First-principles data

Formula & Theory & Remark & Result \\
\hline
amorphous In65Sn35 oxide & r2SCAN+rVV10 & a learned potential made the glass & average BEC of In 3.29 e; average BEC of O -2.12 e; average BEC of Sn 4.04 e \\
amorphous Zr$_{0.7}$Si$_{0.3}$O$_2$ & r2SCAN+rVV10 & a learned potential made the glass & average BEC of O -2.28 e; average BEC of Si 3.56 e; average BEC of Zr 4.98 e \\
amorphous Si$_{0.65}$B$_{0.35}$O$_x$N$_y$ (N/(N+O) = 0.21) & r2SCAN+rVV10 & a learned potential made the glass; the cells have voids & average BEC of B 2.14 e; average BEC of N -1.92 e; average BEC of O -1.67 e; average BEC of Si 3.22 e \\
amorphous As$_{32}$Ge$_{10}$S$_{58}$ & r2SCAN+rVV10 & a learned potential made the glass & average BEC of As 1.52 e; average BEC of Ge 2.65 e; average BEC of S -1.30 e \\
amorphous Si$_{0.44}$Al$_{0.33}$Ca$_{0.23}$O$_x$N$_y$ (N/(N+O) = 0.5) & r2SCAN+rVV10 & a learned potential made the glass & average BEC of Al 2.64 e; average BEC of Ca 2.41 e; average BEC of N -2.31 e; average BEC of O -2.00 e; average BEC of Si 3.06 e \\
amorphous Ti$_{0.61}$Si$_{0.39}$O$_2$ & r2SCAN+rVV10 & a learned potential made the glass & average BEC of O -2.17 e; average BEC of Si 3.82 e; average BEC of Ti 4.68 e \\
amorphous Si$_{0.5}$B$_{0.45}$Ti$_{0.05}$O$_{1.775}$ & r2SCAN+rVV10 & a learned potential made the glass; the cells have voids & average BEC of B 2.26 e; average BEC of O -1.61 e; average BEC of Si 3.31 e; average BEC of Ti 3.76 e \\
amorphous Hf$_{0.69}$Sc$_{0.16}$Ti$_{0.15}$O$_{1.92}$ & r2SCAN+rVV10 & a learned potential made the glass & average BEC of Hf 5.04 e; average BEC of O -2.50 e; average BEC of Sc 3.86 e; average BEC of Ti 4.67 e \\
amorphous Al39Si35Ba26 oxide & r2SCAN+rVV10 & a learned potential made the glass & average BEC of Al 2.58 e; average BEC of Ba 2.62 e; average BEC of O -1.78 e; average BEC of Si 3.06 e \\
amorphous Ge$_7$S$_{25}$Se$_{68}$ & r2SCAN+rVV10 & a learned potential made the glass & average BEC of Ge 2.39 e; average BEC of S -0.49 e; average BEC of Se -0.05 e \\
amorphous Si$_{0.57}$B$_{0.43}$O$_x$N$_y$ (N/(N+O) = 0.17) & r2SCAN+rVV10 & a learned potential made the glass & average BEC of B 2.16 e; average BEC of N -1.90 e; average BEC of O -1.64 e; average BEC of Si 3.22 e \\
amorphous Si$_{0.52}$Y$_{0.29}$K$_{0.13}$Ca$_{0.06}$O$_{1.6}$ & r2SCAN+rVV10 & a learned potential made the glass & average BEC of Ca 2.39 e; average BEC of K 1.21 e; average BEC of O -1.84 e; average BEC of Si 3.11 e; average BEC of Y 3.56 e \\
amorphous Al$_{0.34}$Sn$_{0.32}$In$_{0.2}$Ga$_{0.14}$O$_{1.66}$ & r2SCAN+rVV10 & a learned potential made the glass & average BEC of Al 2.85 e; average BEC of Ga 3.00 e; average BEC of In 3.28 e; average BEC of O -1.99 e; average BEC of Sn 3.95 e \\
amorphous Zn$_{0.8}$Si$_{0.2}$O$_{1.2}$ & r2SCAN+rVV10 & a learned potential made the glass & average BEC of O -1.92 e; average BEC of Si 3.17 e; average BEC of Zn 2.08 e \\
amorphous SiO$_x$N$_y$ (N/(N+O) = 0.77) & r2SCAN+rVV10 & a learned potential made the glass & average BEC of N -2.35 e; average BEC of O -2.01 e; average BEC of Si 3.28 e \\
amorphous Si$_{0.51}$Ba$_{0.31}$Ge$_{0.11}$B$_{0.07}$O$_{1.655}$ & r2SCAN+rVV10 & a learned potential made the glass & average BEC of B 2.13 e; average BEC of Ba 2.62 e; average BEC of Ge 3.15 e; average BEC of O -1.75 e; average BEC of Si 3.11 e \\
amorphous Hf$_{0.78}$Mg$_{0.22}$O$_{1.78}$ & r2SCAN+rVV10 & a learned potential made the glass & average BEC of Hf 4.90 e; average BEC of Mg 2.19 e; average BEC of O -2.42 e \\
amorphous Ge$_{26}$S$_{17}$Se$_{57}$ & r2SCAN+rVV10 & a learned potential made the glass & average BEC of Ge 2.44 e; average BEC of S -1.22 e; average BEC of Se -0.73 e \\
amorphous Si$_{0.77}$Zr$_{0.23}$O$_2$ & r2SCAN+rVV10 & a learned potential made the glass & average BEC of O -1.81 e; average BEC of Si 3.38 e; average BEC of Zr 4.36 e \\
amorphous Ge19Se81 & r2SCAN+rVV10 & a learned potential made the glass & average BEC of Ge 2.35 e; average BEC of Se -0.55 e \\
amorphous Ga$_{0.29}$In$_{0.29}$Sn$_{0.29}$Zn$_{0.13}$O$_{1.58}$ & r2SCAN+rVV10 & a learned potential made the glass & average BEC of Ga 3.03 e; average BEC of In 3.33 e; average BEC of O -2.09 e; average BEC of Sn 4.02 e; average BEC of Zn 2.19 e \\
amorphous Zr$_{0.57}$Ti$_{0.22}$Y$_{0.21}$O$_{1.895}$ & r2SCAN+rVV10 & a learned potential made the glass & average BEC of O -2.58 e; average BEC of Ti 4.92 e; average BEC of Y 3.97 e; average BEC of Zr 5.20 e \\
amorphous Hf$_{0.68}$Al$_{0.17}$Si$_{0.15}$O$_x$N$_y$ (N/(N+O) = 0.5) & r2SCAN+rVV10 & a learned potential made the glass & average BEC of Al 2.87 e; average BEC of Hf 4.71 e; average BEC of N -3.01 e; average BEC of O -2.50 e; average BEC of Si 3.41 e \\
amorphous S$_{40}$Si$_{46}$Te$_{14}$ & r2SCAN+rVV10 & a learned potential made the glass & average BEC of S -1.49 e; average BEC of Si 1.51 e; average BEC of Te -0.80 e \\
amorphous Hf$_{0.67}$Al$_{0.33}$O$_{1.835}$ & r2SCAN+rVV10 & a learned potential made the glass & average BEC of Al 3.02 e; average BEC of Hf 4.81 e; average BEC of O -2.29 e \\
amorphous In$_{0.4}$Sn$_{0.34}$Si$_{0.26}$O$_{1.8}$ & r2SCAN+rVV10 & a learned potential made the glass & average BEC of In 3.31 e; average BEC of O -1.97 e; average BEC of Si 3.33 e; average BEC of Sn 4.00 e \\
amorphous Ag$_{3.9}$Sb$_{33.6}$Te$_{62.5}$ & r2SCAN+rVV10 & a learned potential made the glass & average BEC of Ag 1.04 e; average BEC of Sb 2.96 e; average BEC of Te -1.66 e \\
amorphous Si$_{0.88}$P$_{0.12}$O$_{2.06}$ & r2SCAN+rVV10 & a learned potential made the glass & average BEC of O -1.59 e; average BEC of P 3.37 e; average BEC of Si 3.25 e \\
amorphous Ge$_{30}$Se$_{42}$Te$_{28}$ & r2SCAN+rVV10 & a learned potential made the glass & average BEC of Ge 2.31 e; average BEC of Se -1.40 e; average BEC of Te -0.38 e \\
amorphous In$_{0.36}$Al$_{0.26}$Ga$_{0.24}$Sn$_{0.14}$O$_{1.57}$ & r2SCAN+rVV10 & a learned potential made the glass & average BEC of Al 2.86 e; average BEC of Ga 2.94 e; average BEC of In 3.26 e; average BEC of O -2.02 e; average BEC of Sn 3.96 e \\
amorphous Si$_{0.43}$N$_{0.31}$H$_{0.26}$ (2.495 g/cc) & r2SCAN+rVV10 & a learned potential made the glass & average BEC of H -0.46 e; average BEC of N -2.78 e; average BEC of Si 2.26 e \\
amorphous Si$_{0.73}$Al$_{0.27}$O$_{1.865}$ & r2SCAN+rVV10 & a learned potential made the glass & average BEC of Al 2.67 e; average BEC of O -1.64 e; average BEC of Si 3.20 e \\